Crystal, Symmetry, Case, Method, Remark, Result
Cs2HgF6, Fm-3m, "neutral Cs interstitial, 36-atom cell, from the pure elements", HSE06, doubtful: it includes the strain energy of another functional's geometry, formation energy -5.2 eV
spinel nickel germanate, -, "Cl_O defect, 1 in 32", PBEsol+U, -, net spin moment of the cell 31.01 μB; largest spin moment on one atom 1.793 μB
Nb3GaC, Cmcm, "neutral V_Nb defect (15-fold site), 30-atom cell", HSE06, -, density of states within about 0.4 eV of the Fermi level 0.383 states/eV per atom
Al2SnO5, Cmcm, "Sb_Sn defect, 1 in 6", LDA, "doubtful: the moment doesn't fit the electron count, so bands are partly filled on this k-mesh", net spin moment of the cell 0.889 μB; largest spin moment on one atom 0.433 μB